Calculated properties

Crystal & System & Method & Remark & Average bond length for the stretching mode [angstrom] \\
\hline
α-cristobalite SiO$_{2}$(101) slab bearing 4.9 single silanols (≡Si-OH) per square nanometer of surface & band of the O-H stretch of hydrogen-bonded OH bonded to Si (the higher in wavenumber of 2 such; one mode per cell) at the reacting site after the step Ru(chd)(CO)3 → Ru(chd)(CO)2* + CO (chd = 1,3-cyclohexadiene), simulation cell of 1.6 nm² & DFT-PBEsol & the product may have lower forms & 0.979 \\